Calculated properties

* ScTaO4 (space group I41md): DFT-r2SCAN (remark: without LO-TO splitting) highest Γ-point phonon frequency 846 1/cm